transition-state theory on r2SCAN+rVV10 run on isolated Mg adatom at the A-type step (square microfacet) of Zn(0001) (remark: this method missed its lab check on barriers; only a scale, as the barrier is under 3 kT) finished: edge-diffusion jump rate per path along the base of the step at 250 °C = 3.3e+11 s⁻¹, edge-diffusion jump rate per path along the base of the step at 400 °C = 5.5e+11 s⁻¹
PW6B95-D3(BJ)//ωB97X-D3(BJ) run on gas-phase addition reaction of MoOCl₃ with HI giving Mo(OH)Cl₃I (remark: not checked against measurements) finished: enthalpy of activation at 298 K (doublet pathway, from separated reactants) = 44.2 kJ mol⁻¹
rev-vdW-DF2 with HSE06 band edges run on orthorhombic MgZnO₂ (Pmc2₁), N_O, an ordered alloy, on the 2a site with 2 Mg + 2 Zn neighbours at a mean 1.98 Å, with the pure elements as reservoirs (remark: not checked against measurements) finished: midgap formation energy = 5.34 eV, lowest-formation-energy charge state at midgap = 0.00 e
rev-vdW-DF2 run on a vacancy of In beside an adatom of H in free-standing monolayer InSe (remark: one charge is never the lowest in HSE06 (negative U); a lower state was found; such values missed their lab check) finished: (2+/+) defect level above the top of the valence band = -0.21 eV, (2+/+) defect level below the bottom of the conduction band = 1.68 eV, (+2/+1) charge transition level relative to the vacuum level = -6.37 eV
RPBE//rev-vdW-DF2 run on the reaction MoOCl4* + H* → MoOCl3* + HCl* on Si-terminated Mo3Si(110) precovered with 14.8 H per nm², 1.35 nm² cell (remark: the barrier may be too high, as the path starts above the reactants' lowest state; the layer rearranges into a higher form than its reference, and a lower one may exist; the clean surface's value is doubtful; the barrier may be too low, as DFT didn't follow the whole path) finished: ETS(covered) − ETS(clean), both relative to the gas phase = 1.22 eV
transition-state theory on r2SCAN+rVV10 with PBEsol's prefactor run on a single Ta adatom at a B step (with a triangular microfacet) of Hf(0001) (remark: this method missed its lab check on barriers; the adatom is metastable, as it's lower once it enters or rearranges the surface; the slab's magnetism may be an artefact; only a scale, as the barrier is under 3 kT) finished: terrace site-to-site jump frequency per path at 100 °C = 8.2e+10 s⁻¹, terrace site-to-site jump frequency per path at 250 °C = 1.8e+11 s⁻¹, terrace site-to-site jump frequency per path at 400 °C = 2.8e+11 s⁻¹
HSE06 run on substitutional N on the O site near the amorphous Al₂O₃/bixbyite In₂O₃(001) interface, 7.2 Å into the bixbyite In2O3 from interface 1 (remark: one site in one model; the defect moves or rebonds away from this site; an unsure charge correction; this method missed its lab check) finished: +5/+4 transition level above the VBM of bixbyite In₂O₃ = 0.70 eV, +4/+2 transition level above the VBM of bixbyite In₂O₃ = 1.45 eV
DD-r2SCAN run on HfZrO₄ (Pc), Al_Hf, net spin 1 μB at charge 0 and 0 μB at charge -1 (remark: the same atoms are lower as another defect; the carrier changes its orbital on the way; the host also self-traps holes; from an extrapolated curve; such barriers missed their lab check, and real ones can be far lower) finished: classical hole capture barrier at charge -1 from the configuration coordinate diagram = 0.00 eV
LAK on r2SCAN geometries run on amorphous In-Ga-Zn oxide (In:Ga:Zn = 5:1:6), O vacancy holding one H (charge 0; as H on metal; the missing O was bonded to 2 In and 2 Zn; nearest metals Zn at 1.9 Å, In at 2.0 Å, In at 2.0 Å, Zn at 2.3 Å and Zn at 3.1 Å) (remark: not checked against measurements; a learned potential made the glass; it may ionize in a larger cell; this form is never the stable one in HSE06) finished: standard deviation of the complete electron paramagnetic resonance line shape from hyperfine coupling to indium, gallium and hydrogen nuclei = 253.4 mT, second-moment width √M2 of the full In, Ga and H ESR hyperfine envelope omitting the nucleus with the largest share of M2 = 30.3 mT, unpaired-spin participation ratio relative to the cell size (about 160 atoms) = 0.063
PBEsol on HSE06 geometries run on wurtzite GaN, nearest-neighbor As_N–Cd_Ga pair, charge 0, spin 1/2, about Cs symmetry, nucleus: N with 3 Ga at 1.90 to 1.92 Å and 1 Cd at 2.12 Å, 3.47 Å from the atom with the most spin, mean of 3 alike finished: ¹⁴N isotropic hyperfine coupling constant = 3.70 MHz, ¹⁴N dipolar HFCC A_dip (A∥ = A_iso + 2A_dip) = 3.64 MHz, quadrupolar coupling constant CQ for nitrogen-14 = -0.62 MHz, ∫(ρ↑ − ρ↓) dV over the atom's Voronoi cell = 0.070 electrons
r2SCAN run on amorphous phase of In-Ga-Zn-O with 2:1:1 cation stoichiometry, O atom (bonded to 3 In and 1 Ga; 3.01 Å from the defect) at interstitial H (charge +1; as a hydroxyl; nearest metals In at 2.5 Å, In at 2.5 Å, Ga at 2.5 Å, Ga at 2.5 Å and In at 2.9 Å) (remark: such values missed their lab check; a learned potential made the glass) finished: ¹⁷O quadrupolar coupling constant C_Q = -4.48 MHz, quadrupole asymmetry parameter η = 0.56
binary-encounter-Bethe (BEB) theory on G0W0 levels//ωB97X-D3(BJ) run on gaseous SnMe3(GeH3), name: (germyl)trimethyltin (remark: not checked against measurements) finished: electron energy at the ionization cross section maximum = 62 eV
RPBE on r2SCAN geometries run on cubic Mo₃Al (Pm-3n), vacancy-mediated migration of Mg, on Mo's site, paired with a vacancy of Mo (remark: not checked against measurements) finished: impurity–vacancy binding energy (positive if attractive) = 1.04 eV
PBEsol run on hexagonal Ru (P6₃/mmc), W randomly substituted for Ru, 6.2 per 100 lattice sites finished: minimum W–W nearest-neighbor distance = 2.71 Å, d_min(W–Ru) = 2.59 Å, minimum Ru–Ru nearest-neighbor distance = 2.60 Å
r2SCAN ΔSCF run on amorphous In-Ga-Zn oxide (In:Ga:Zn = 1:4:1), O atom (neighbours Ga at 1.82 Å (which has 4 O), Ga at 1.93 Å (5 O), In at 2.22 Å (2 O); 3.57 Å from the defect) at an O vacancy holding one H (charge -1; as H on metal; the missing O was bonded to 1 In and 2 Ga; nearest metals Ga at 1.8 Å, Ga at 2.0 Å, In at 2.5 Å, Zn at 3.3 Å and Ga at 3.4 Å) (remark: not checked against measurements; a learned potential made the glass; it may ionize in a larger cell; metals trap two of the electrons, and in HSE06 such forms are almost never as stable as charge +1; without the cell's charged background, about 0.2 eV higher per unit of positive charge) finished: EB(O 1s) − ⟨EB(O 1s, defect-free film)⟩ = -0.84 eV
TASK on r2SCAN geometries run on Pb-doped 3C-SiC (F-43m) with 3.12% of the Si sites substituted (1.5×10²¹ cm⁻³), periodic array of neutral dopants, at the undoped r2SCAN lattice, no spin-orbit coupling (remark: not checked against measurements) finished: energy shift of the top of the valence band on doping, with the cores of the host atoms lined up = 0.058 eV, retained spectral weight at the valence band maximum (VBM) = 86 %, projection of the VBM state onto Pb = 4.4 %, change in CBM energy due to doping, with the host atom cores as reference = 0.074 eV, unfolded spectral weight of the conduction band minimum = 96 %, proportion of the CBM wavefunction residing on Pb = 3.3 %
r2SCAN run on amorphous In-Zn oxide (In:Zn = 1:2), In atom (with a share of the trapped electrons; neighbours O at 2.15, 2.16, 2.21, 2.34 and 2.35 Å; nearest metal In at 2.86 Å; 2.86 Å from the defect) at interstitial H (charge -1; as a hydroxyl; nearest metals Zn at 2.2 Å, Zn at 2.2 Å, Zn at 2.6 Å, In at 2.7 Å and In at 2.9 Å) (remark: a learned potential made the glass; it may ionize in a larger cell; metals trap two of the electrons, and in HSE06 such forms are almost never as stable as charge +1) finished: change in atomic-sphere s occupancy Δns (same atom, with the defect minus without) = 0.06
r2SCAN run on Rh (Fm-3m), cleavage through a sheet of interstitial H in the (111) plane, 5.33 H per nm² or 1 per 3 primitive cells of the plane, neutral cell, cut between atomic planes 2.19 Å apart (remark: r2SCAN probably overstates the clean faces' magnetism) finished: rigid decohesion energy at an opening of 0.25 Å = 0.385 J/m2, rigid decohesion energy at an opening of 0.45 Å = 0.976 J/m2, rigid decohesion energy at an opening of 0.65 Å = 1.581 J/m2, rigid decohesion energy at an opening of 0.9 Å = 2.239 J/m2, rigid decohesion energy at an opening of 1.4 Å = 3.119 J/m2, rigid decohesion energy at an opening of 2.2 Å = 3.713 J/m2
HSE06 run on vacant Ge site near the interface between a SiO₂ layer and the underlying Si₀.₇₅Ge₀.₂₅(110) held at the in-plane lattice constant of Si, 6.5 Å into the Si0.75Ge0.25 from interface 2, at a site bonded to 1 Ge + 3 Si (remark: one site in one model; includes a wider rearrangement of the stack; this method missed its lab check; includes rebonding) finished: defect transition level above the valence band of Si₀.₇₅Ge₀.₂₅ for charge -1 → -2, without lattice relaxation after the transition = 1.02 eV, structural relaxation energy after vertical charging, q = -1 to q = -2 = 0.23 eV, defect transition level above the valence band of Si₀.₇₅Ge₀.₂₅ for charge -2 → -1, without lattice relaxation after the transition = 0.43 eV, structural relaxation energy after vertical charging, q = -2 to q = -1 = 0.35 eV, mass-weighted structural difference between the equilibrium geometries in charge states -1 and -2 = 6.3 amu^½ Å
r2SCAN ΔSCF on r2SCAN+rVV10 geometries run on pristine (10-10)-oriented slab of wurtzite-phase ZnO, I atom (bonded to 2 Zn of the surface) of reacted SiH2I2 (split into H2ISi (on O and Zn) and I (on Zn)), coverage 0.75 per nm² (remark: its lab check passed, but had no case like this; other products may be lower) finished: I 3d5/2 core-level binding energy (CLBE, from the surface's pre-adsorption vacuum level, aligned to one measured peak) = 624.94 eV
HISS run on F interstitial in amorphous In-Ga-Zn-O (In:Ga:Zn = 3:2:1), mean over sites (remark: a learned potential made the glass; not checked against measurements; a lower hop is often missed; one hop doesn't show how mobile it is) finished: lowest energy barrier for one F jump between sites at charge state -1 = 1.04 eV
r2SCAN+rVV10 run on glassy GaF₃, top Ga atom (originally bonded to 5 F) carrying 1 NH3, 1.39 nm² cell (remark: one site of one small amorphous model) finished: Bader charge of the Ga atom = 2.11 e, total Bader charge on the ligands = 0.21 e, distance the Ga atom is displaced outwards = 0.18 Å, shortest bond length between the Ga atom and the surface = 1.92 Å, number of surface atoms still bonded to the Ga atom = 3
PBEsol run on (101)-oriented alpha-cristobalite SiO₂ with 4.9 Q3 Si-OH surface sites per nm², band of the antisymmetric C-H stretch of CH3 bonded to C (4 modes per cell) at the reacting site after the step O-SiMe3* + SiH2(NEt2)2 → O-SiH2(NEt2)* + SiMe3(NEt2) (earlier: SiMe3(NMe2) binds at O-H and loses NMe2 as HNMe2), 1.6 nm² cell (remark: the product may have lower forms) finished: mean bond distance of the stretching bonds = 1.103 Å
DD-r2SCAN run on theta-Al₂O₃, Hf_Al, on the Al site with 6 O neighbours at a mean 1.93 Å, net spin 0 μB at charge +1 and 1 μB at charge 0 (remark: such barriers missed their lab check, and real ones can be far lower) finished: classical activation energy for electron capture at charge +1, from the CC diagram = 0.05 eV, ΔEb for e⁻ capture (Marcus), initial charge state +1 = 0.01 eV
HSE06 run on near-interface O interstitial at Al₂SiO₅ on GaN(0001), 4.6 Å into the amorphous Al2SiO5 from interface 2, the N face, (000-1), of GaN against Al2SiO5, bonded to 2 Al + 1 O at charge 0, bonded to 2 Al at charge -2, Fermi level at the VBM of GaN, against O2 molecules (remark: one site in one model; includes a wider rearrangement of the stack; the defect moves or rebonds away from this site; its depth differs with its charge; not checked against measurements) finished: formation energy for a defect charge of -2 = 3.47 eV
RPBE on r2SCAN geometries run on cubic ScAl (Pm-3m), vacancy-mediated migration of Nb, on Al's site, paired with a vacancy of Al (remark: not checked against measurements) finished: impurity–vacancy binding energy (positive if attractive) = -0.13 eV
PBEsol with a finer k-mesh on r2SCAN+rVV10 geometries run on short-circuited Pt(111)/Hf₀.₅Zr₀.₅O₂(111)/Pt(111) capacitor with the film in the ferroelectric Pca2_1 phase, 6 cation planes thick, ordered alloy, fcc Pt strained to fit the film, abrupt single-domain model, polarization counted from cubic fluorite, with 1 O removed for each outermost cation at its top interface, at the top electrode (remark: the same calculation in r2SCAN+rVV10 missed its lab check; an electrode reconstructed; includes any change in the interface's bonding) finished: change in electron Schottky barrier height on polarization reversal (P away from minus toward the electrode) = 0.39 eV
LAK on r2SCAN geometries run on indium zinc oxide (amorphous, 2 In per 1 Zn), Zn atom (bonded to 4 O; 3.20 Å from the defect) at an O vacancy with one H 2.8 Å away (charge -1; as H on metal; the missing O was bonded to 3 In; the metals nearest to the vacant site are In at 1.4 Å, Zn at 2.0 Å, Zn at 2.4 Å, In at 2.5 Å and Zn at 3.2 Å) (remark: such values missed their lab check; a learned potential made the glass; the structure isn't a minimum in HSE06; it may ionize in a larger cell; metals trap two of the electrons, and in HSE06 such forms are almost never as stable as charge +1) finished: ⁶⁷Zn quadrupolar coupling constant C_Q = 14.2 MHz
RPBE run on N diffusion along the Σ = 5 symmetrical [001] tilt boundary on the (310) plane in body-centred cubic Ta (remark: the same calculation in r2SCAN missed its lab check) finished: substitutional N energy relative to the most stable N site there = 1.06 eV, relative energy of interstitial N, referenced to the most stable N state there = 0.00 eV
ωB97X-D3(BJ) run on abstraction reaction IrCl(CO)₃ + SiCl₃ → Ir(CO)₃ + SiCl₄ in the gas phase finished: Ir–Cl interatomic distance for the bond that reacts in the first reactant = 2.33 Å, Mayer bond order of the first reactant's reacting iridium–chlorine bond = 0.75, q_Hirshfeld(Ir) in the first reactant = 0.00 e
B3LYP-D4/C-PCM run on NH₄⁺-assisted Ge–Si cleavage by aqueous HF₂⁻ in the GeH(SiH₃)₂-SiH₃ model of SiGe, 3 further explicit waters, etchant at 1 mol/L, its parts already together, direct path with no adduct (remark: this method missed its lab check; ωB97M-V's barriers for Ge and SiGe are far above those from measured etch rates) finished: increase in Gibbs energy at 25 °C across the pair of points setting the barrier in ωB97M-V = 183.9 kJ mol⁻¹
HSE06 ΔSCF on r2SCAN+rVV10 geometries run on hydroxylated monoclinic HfO2(001), with 7.6 bridging OH per nm², F atom (bonded to Hf of the surface) of reacted HF (split into F (on Hf) and H (on O)), coverage 0.95 per nm² (remark: its lab check passed, but had no case like this; other products may be lower) finished: F 1s core-level binding energy (CLBE, from the surface's pre-adsorption vacuum level, aligned to one measured peak) = 688.95 eV